Formula & Symmetry & Functional & Hyperbolic spectral bandwidth Δ(ħω) [eV] & ⟨ε2^inter⟩ (800–2500 nm) \\
\hline
SrCu₂InS₄ & I4̄2m, no. 121 & r²SCAN & 0.28 & 1.5 \\
CuTi₄N₃ & P6₃/mmc, no. 194 & r²SCAN & 0.00 & 47 \\
YAg6Sn6 & Immm & r²SCAN & 0.00 & 55 \\
Ca₄RhPt & C2/c, no. 15 & r²SCAN & 0.00 & 29 \\
Ca₃Cu₃Ga & C2/m, no. 12 & r²SCAN & 0.00 & 38 \\
Ti₄N₃ & I4/mmm, no. 139 & r²SCAN & 0.00 & 41 \\
ScHfN₂ & R3̄m, no. 166 & r²SCAN & 0.00 & 0.87 \\
Rh₃In₂Sn₂ & R3̄m, no. 166 & r²SCAN & 0.00 & 31 \\
Ti₂NbMo₂ & R3̄m, no. 166 & r²SCAN & 0.00 & 60 \\
ScRhAl & P6̄2m, no. 189 & r²SCAN & 0.00 & 48 \\
ScZnGa & P63/mmc & r²SCAN & 0.00 & 25 \\
BaLaPd4In2 & P-6m2 & r²SCAN & 0.00 & 26 \\